Simulation summary

## rhombohedral InNbCS [R3m]
r2SCAN results
heat of formation: -0.29 eV atom⁻¹